1. amorphous In-Ga-Zn oxide (In:Ga:Zn = 4:2:3), O atom (neighbours Ga at 1.84 Å (which has 4 O), Zn at 1.99 Å (4 O), In at 2.22 Å (6 O), In at 2.61 Å (5 O)), defect-free, quenched sample 2, 1 eV broadening, energy scale calibrated to ZnO's measured peak: r2SCAN with a full core hole (remark: such values missed their lab check; a learned potential made the glass) E_onset (O K-edge, σ = 0.25 Mb) 532.21 eV, centroid energy of the O K-edge absorption spectrum between 528 and 548 eV 538.12 eV, location of the 1st of 2 maxima in the O K-edge absorption cross-section 534.2 eV, O K-edge XAS peak position (peak 2 of 2) 536.3 eV
2. Ti at the Σ3 (112)[1-10] coherent twin boundary in bcc Mo, substitutional solute on the Mo site, 2.74 atoms nm⁻²: r2SCAN + Landauer transport (remark: this method missed its lab check on pure metals' clean boundaries; the solute hardly binds there; the solute's site lies off the boundary plane; may not be converged) solute-induced increase in specific grain boundary resistance 0.103 fΩ m², Sharvin-corrected specific resistance 0.764 fΩ m², mean electron reflectance 47.8 %, areal Landauer conductance 0.6259 ×10¹⁵ S/m²